Calculated properties

crystal & functional & result \\
\hline
monoclinic SrNb$_2$O$_6$(010)/cubic Li$_2$S(110) interface & r²SCAN+rVV10 & interfacial work of separation 0.768 J/m2; minimum interfacial distance 1.87 Å; interfacial dipole energy -0.173 eV \\
Pm-3m ZrRu(111) on Fm-3m Cu(111) & r²SCAN+rVV10 & interfacial work of separation 3.66 J/m2; minimum interfacial distance 2.40 Å; work function of ZrRu minus that of Cu -0.849 eV \\
NiAl(110) deposited on Sn-terminated Ti$_2$SnC(0001) (211 MAX type) & r²SCAN+rVV10 & interfacial work of separation 2.00 J/m2; W$_{adh}$ (upper limit 2 × metal surface energy) 2.00 J/m2; contact angle 89.9 deg; equilibrium interface separation d$_{eq}$ 2.43 Å \\
tetragonal ZrH$_2$(101)/hexagonal Mg(0001) interface & r²SCAN+rVV10 & interfacial work of separation 1.48 J/m2; minimum interfacial distance 2.08 Å; work function of ZrH$_2$ minus that of Mg -0.124 eV \\